crystal  case  method  transition-state interatomic distance of the Al–N bond made in the reaction [Å]  transition-state interatomic distance of the C–In bond made in the reaction [Å]  transition-state interatomic distance of the Al–C bond broken in the reaction [Å]  lower bound on the TS imaginary frequency [cm^-1]
clean InN(000-1)-2×2 with In adatoms  reaction Al(CH3)3(g) → Al(CH3)2* + CH3* (dissociative adsorption; Al(CH3)2 goes to the N rest atom and CH3 to the In adatom) at an adatom and the nearest rest atom (bare In and bare N), 1.30 nm² cell  r2SCAN+rVV10  1.89  2.51  2.12  152